DFT results

According to PBEsol ΔSCF on r2SCAN+rVV10 geometries, a surface Hf atom (bonded to 5 O, and to F of the adsorbate; 0.8 Å below the adsorbate-free surface's top heavy atom) beside reacted F2 (split into 2 × F (on Hf)) on bare, unpassivated (001) surface of the monoclinic polymorph of HfO2 (adsorbate coverage of 0.95 per nm²) (remark: its lab check passed, but had no case like this; the surface is metastable, as it has a lower form; its calibration, in a metal, may not carry over; other products may be lower; less sure for a transition metal in a compound) has a core-level Hf 4f7/2 binding energy (from the vacuum level of the adsorbate-free surface, calibrated to one measured line) of 21.73 eV.